First-principles data

* rearranged form of amorphous HfO2 with F, then modified (O replaced by 2 F: 1.7 per nm²), recoil ejection of HfF from the surface, kick along the outward normal to the group HfF as a whole, which has 1 Hf-O and 6 Hf-F bonds to the surface and whose Hf lies 1.76 Å below the highest atom, 1.19 nm² cell at 0 K, one trajectory after a recoil of 16.27 eV, the departing fragment being the kicked atoms with any ligands that hung on them, less any that have broken away: r²SCAN molecular dynamics (remark: may be off, as the trajectory didn't conserve energy well; a learned potential made the glass) magnetic moment within the departing fragment's atomic spheres (at 14.39 fs) 0.00 μB, magnetic moment within the departing fragment's atomic spheres (at 28.76 fs) 0.00 μB, magnetic moment within the departing fragment's atomic spheres (at 43.95 fs) 0.00 μB, magnetic moment within the departing fragment's atomic spheres (at 63.66 fs) 0.00 μB, magnetic moment within the departing fragment's atomic spheres (at 88.55 fs) 0.00 μB, magnetic moment within the departing fragment's atomic spheres (at 115.1 fs) 0.00 μB